DFT results

1. intermetallic Hf₄Pd [I4/mmm, No. 139]: GGA-PBEsol (remark: without LO-TO splitting) highest zone-center phonon 147 cm-1
2. intermetallic Ca₂Au₃Ga [Pmm2, No. 25]: r²SCAN (remark: without LO-TO splitting) highest zone-center phonon 208 cm-1